compound	space group	case	functional	remark	result
polar orthorhombic ZrO2 (space group 29) with cation-site La at 6.25% and compensating O vacancies on 1.56% of the O sublattice	-	epitaxial constraint: polar phase (001), biaxial strain +1%, orientation of lowest energy for this phase, 1 SQS, Zr30La2O63	DFT (r2SCAN)	not checked against measurements	relative energy (polar Pca2_1 film = 0) -5.1 meV per formula unit
amorphous In-Ga-Zn oxide (In:Ga:Zn = 2:1:2)	-	O atom (bonded to 3 In and 1 Ga; 3.05 Å from the defect) at an O vacancy holding two H (charge 0; as two H on metals; the missing O was bonded to 3 In and 1 Zn; nearest metals In at 2.0 Å, Zn at 2.1 Å, In at 2.2 Å, In at 2.3 Å and Zn at 3.6 Å)	HSE06 on r²SCAN geometries	such values missed their lab check; a learned potential made the glass	electric quadrupole coupling constant C_Q of the O-17 nucleus -4.14 MHz
Ta5N6	#193	bound C–vacancy pair, with the vacancy on the N site,, carbon with 5 Ta and 1 N in its coordination shell	DFT (r2SCAN)	the real crystal is probably full of vacancies, unlike this ideal one; rough, from a coarse k-mesh	relaxation volume 1.1 Å^3
uncoated rutile-phase TiO2(110)	-	ordered monolayer of the carboxylic acid C7H6O2 (R-COOH → RCOO* + H*, R = phenyl, H* on a surface anion), molecular coverage 3.49 nm⁻², 2 per periodic cell	rev-vdW-DF2	this kind of calculation missed its lab check; sensitive to the slab's thickness; such changes were mostly too negative	work function change upon coating (vacuum level shift, no band bending) -1.69 eV
RhAl (CsCl prototype), Σ3 (111)[1-10] symmetric tilt grain boundary, Mg on Rh site	-	one impurity atom per 0.61 nm²	DFT (r2SCAN)	not checked against measurements; the fracture surfaces are metastable	solute-induced change in the work of separation per solute atom in the Rice-Wang model, solute staying where cleavage leaves it (negative = embrittling) -1.18 eV; segregation-induced change in ideal work of fracture per unit area, solute staying at its as-cleaved site -0.31 J/m^2; free surface segregation energy E_seg (bulk RhAl substitutional reference, solute not moved from its as-cleaved site, exothermic negative) -2.62 eV
c-boron arsenide	-	bismuth-on-boron substitution, total magnetization (μB): 0 for q = +2, 1 for q = +1	HISS	-	mass-weighted atomic displacement between the relaxed +2 and +1 charge states 0.82 amu^½ Å; maximum ionic displacement between the +2 and +1 charge states 0.05 Å
Au substituting for Pd in amorphous Pd80Si20	-	site-averaged	DFT (r2SCAN)	a learned potential made the glass	Bader charge of Au -0.36 e; volume enclosed by the zero-flux surfaces around Au 17.9 Å^3; magnetic moment of Au 0 Bohr magnetons; shortest interatomic distance from Au 2.53 Å
Pb2ZrTiO6 (PZT 50/50)	#160	iron-on-titanium substitution	hybrid DFT (HSE06)	less sure for a partly filled d or f shell; the carriers may be the host's own; a charge may not be stable; the host's gap is unsure; this method missed its lab check	transition level (−1/−4) above Ev 2.68 eV; transition level (−1/−4) below Ec 1.24 eV
the reaction CH3OH* → CH2OH* + H* on Ir(111) precovered with 2.9 PF3 per nm²	-	1.03 nm² cell	optB88-vdW//rev-vdW-DF2	the same calculation in rev-vdW-DF2 missed its lab check on clean surfaces' barriers; any barrier to entering the layer is left out	transition-state energy relative to the gas-phase reactant 0.02 eV
amorphous GeSe	-	reaction Ge-Se + CH3OH → Ge-OCH3 + H-Se of one molecule with one Ge-Se bond, at one 2.36 Å bond picked for a low transition state, with the attacked Ge bonded to 4 Se, and the leaving Se to 2 Ge at an angle of 97° to the bond	PBE0-D3(BJ) on r²SCAN+rVV10 geometries	the same calculation in r2SCAN+rVV10 missed its lab check on reaction energies; a learned potential made the glass	E(product) − E(empty glass) − E(free molecule) 0.43 eV
the reaction Co(CO)3(NO)* → Co(CO)2(NO)* + CO* on Al/Co-terminated CoAl(110) precovered with 2.2 CH3CH(CH2)CH3 per nm²	-	0.91 nm² cell	rev-vdW-DF2	this method missed its lab check on clean surfaces' barriers; the saddle is mainly another motion than the bond's breaking; the clean surface's value is doubtful; it binds differently on the clean surface	difference in gas-referenced transition-state energy between the covered and clean surfaces (covered − clean) -0.20 eV
bare m-HfO2(001) surface	-	N atom (in C4H13N2Si; bonded to 2 C and Si, and to Hf of the surface) of reacted SiH(NMe2)3 (split into C4H13N2Si (on Hf and O) and C2H6N (on Hf)), adsorbate coverage of 0.95 per nm²	r²SCAN ΔSCF on r²SCAN+rVV10 geometries	its lab check passed, but had no case like this; the surface is metastable, as it has a lower form; other products may be lower	EB(N 1s) (adsorbate-free surface E_vac = 0, calibrated to one experimental line) 404.46 eV
shorted capacitor of tetragonal (P42/nmc) HfO2 (100) between O-ended RuO2(100) electrodes	-	8 cation planes thick, clamped to the polar phase's lattice, pseudocubic indices, fourfold axis in the plane along the polar phase's long axis, rutile RuO2 strained to fit the film, abrupt single-domain model	r²SCAN+rVV10	not checked against measurements	minimum in-plane principal strain applied to the electrode to match the film (positive for tension) -4.4 %; max. principal electrode strain for lattice matching to the film (tensile > 0) -1.7 %
one Nb atom on suspended single-layer 1H-WS2 with a pair of neighbouring V_S in the upper face	-	-	rev-vdW-DF2 on r²SCAN+rVV10 geometries	the same calculation in r2SCAN+rVV10 missed its lab check	Eb at the lowest-energy site, relative to the free atom (positive = bound) 6.22 eV; transition-state energy for penetration relative to the free atom -2.16 eV; relative energy of the deepest site (zero: adatom on pristine sheet) -3.80 eV; relative energy of the pass-through transition state (zero: adatom on pristine sheet) 0.26 eV
SiC (silicon carbide)	#216	Cr_Si at the Si core of the 90° Shockley partial dislocation, Burgers vector 1/6⟨112⟩, line along ⟨110⟩, glide plane (111), core structure: glide set, with the double-period reconstruction, one defect per 12.3 Å of line	DFT (r2SCAN)	-	nearest-neighbour distance of Cr in the bulk, charge state 0 1.95 Å; Lowdin charge of Cr, bulk defect in charge state 0 1.10 e; Hirshfeld moment on the Cr atom in the bulk crystal (q = 0) 1.93 Bohr magnetons; relaxation volume in the bulk, charge state 0 2.9 Å^3
low-cristobalite SiO2 (101) facet carrying trimethylsilyloxy groups at 2.4/nm² and OH at 2.4/nm²	-	C atom (in a molecule with no bond to the surface; bonded to 3 H and N; one of 6 alike) of intact adsorbed HfCp(NMe2)3, adsorbate coverage of 0.61 per nm²	HSE06 ΔSCF on r²SCAN+rVV10 geometries	not checked against measurements; one of several forms of this termination	C 1s binding energy shift vs. C bound to 3 H and N in HfCp(NMe2)3 vapor -0.74 eV
Al-for-Hf substitution at the (010)-plane 180° ferroelectric domain wall in o-phase (Pca2_1) HfO2	-	tetragonal pattern retained, polar layers in registry, -2% biaxial strain perpendicular to the polar axis, charge state -1, defect at fractional (0, 0, 0) of the non-polar parent, 52 Å² of wall area per defect	HSE06 on r²SCAN+rVV10 geometries	not checked against measurements; the wall slides freely from some places; the wall is held partway through a step, so it depends on the defects' spacing; uncorrected for its images' field, which can attract the wall	defect-to-DW binding energy (positive means attraction) 0.267 eV
gas-phase protolysis Hf(N(CH3)2)4 + (CH3)3CNH2 → Hf((CH3)3CNH)(N(CH3)2)3 + HN(CH3)2	-	-	transition-state theory with Eckart tunneling on r²SCAN-D4//ωB97X-D3(BJ)	the same calculation in ωB97M-V missed its lab check on rates	log10 k at 100 °C (high-pressure limit, k in cm³ molecule⁻¹ s⁻¹) -16.7; log10 k at 200 °C (high-pressure limit, k in cm³ molecule⁻¹ s⁻¹) -16.6; log10 k at 300 °C (high-pressure limit, k in cm³ molecule⁻¹ s⁻¹) -16.5; log10 k at 400 °C (high-pressure limit, k in cm³ molecule⁻¹ s⁻¹) -16.3
HfSiO4	I41/amd	vanadium (V, which isn't a vacancy) on Hf's site, charge -2, spin 3/2, about C2v symmetry, nucleus: O with 1 Si at 1.59 Å and 1 Hf at 2.00 Å, 2.74 Å from the atom with the most spin, mean of 2 alike	r²SCAN on HSE06 geometries	in a test radical the isotropic part was over 25% off the all-electron value	isotropic ¹⁷O HFCC -6.74 MHz; electron–nuclear dipolar coupling constant T for ¹⁷O (A∥ = A_iso + 2T) -0.99 MHz
the aqueous oxidation of the Ge-Si bond of Ge(OH)3-SiH3 (a cluster model of SiGe) by H2O2 with F⁻	-	3 further explicit waters, etchant at 1 mol/L, its parts already together, an alternative to the lowest path found, multistep oxidation	ωB97M-V/SMD//B3LYP-D4	this method missed its lab check; ωB97M-V's barriers for Ge and SiGe are far above those from measured etch rates	effective activation Gibbs energy at 25 °C (maximum rise above the lowest preceding minimum, reactants included) 89.3 kJ/mol
(0001)-oriented α-Al2O3 with its surface hydroxylated to 15.3 bridging OH per nm²	-	surface O atom (bonded to H and 2 Al, and to Sn of the adsorbate; donating 2 H bonds to O; level with the adsorbate-free surface's top heavy atom) beside intact adsorbed SnCl2, adsorbate coverage of 0.73 per nm²	r²SCAN+rVV10	-	O–H bond length 0.98 Å; minimum bond distance r_min(O–Al) 1.89 Å; largest bond length d(O–Al) 2.02 Å; O(surface)-Sn(adsorbate) bond distance 2.24 Å; shortest donated H···O hydrogen-bond length 2.00 Å
the third transition state in the aqueous cleavage of the Si-Si bond of SiH(SiH3)(OH)-SiH3 (a cluster model of silicon) by HF with H3O⁺	-	3 further explicit waters, etchant at 1 mol/L, its parts already together, associative path; at this point: Si-Si breaks and 2 H transfers	ωB97M-V/SMD//B3LYP-D4	-	Si-Si WBO (bond to leaving group) 0.47; partial charge on the central Si from IAO population analysis 1.08 e; IAO charge q(Si) of the leaving atom -0.11 e
bare β-Si3N4 (10-10) surface	-	F atom (bonded to H, and to Si of the surface) of intact adsorbed HF, adsorbate coverage of 0.76 per nm²	PBEsol ΔSCF on r²SCAN+rVV10 geometries	not checked against measurements; at best metastable, as a reacted form is lower; less sure, as electrons probably drifted into a level that the hole pulls down	F 1s BE shift (reference: F attached to H in HF vapor) 1.38 eV
gaseous Hdmae	-	name: 2-dimethylaminoethanol	G0W0@ωB97X-D3(BJ)//ωB97X-D3(BJ)	not checked against measurements	ionization energy of occupied level 14, counted from the highest, degenerate levels grouped 21.5 eV; ionization energy of occupied level 15, counted from the highest, degenerate levels grouped 23.2 eV; ionization energy of occupied level 16, counted from the highest, degenerate levels grouped 24.0 eV; ionization energy of occupied level 17, counted from the highest, degenerate levels grouped 28.8 eV; ionization energy of occupied level 18, counted from the highest, degenerate levels grouped 31.5 eV